crystal, symmetry, theory, result, expt.
intermetallic PdAu2Pb2, "R-3m, No. 166", r2SCAN, elastic shear modulus 12 GPa; Young's modulus E 34 GPa, -
wurtzite lithium chloride, -, HSE06, calculated minimum direct band gap 7.33 eV; density ρ 1.71 g/cm3; E_compound − E_competing phases -1950 meV per atom, "LiCl (cubic, Fm-3m): density = 2.07 g/cm³ (298 K); LiCl (rock salt, Fm-3m): band gap = 9.4 eV (mostly low-temperature values)"
strontium molybdenum oxide (Sr3MoO6), "R-3, No. 148", r2SCAN, elastic shear modulus 38 GPa; Young's modulus E 100 GPa, -
TlP5 (thallium pentaphosphide), "Pmc21, No. 26", HSE06, calculated energy gap 1.73 eV, -